| crystal | system | functional | remark | oxygen-17 quadrupolar coupling C_Q [MHz] |
|---|---|---|---|---|
| amorphous-phase InGaZnO$_4$ | O atom (bonded to 2 In, 1 Ga and 1 Zn; 2.98 Å from the defect) at an O vacancy (charge 0; the missing O was bonded to 2 Ga and 1 Zn; nearest metals Ga at 1.6 Å, Zn at 1.6 Å, Ga at 1.7 Å, Zn at 3.1 Å and In at 3.3 Å) | LAK on r2SCAN geometries | such values missed their lab check; a learned potential made the glass | 2.08 |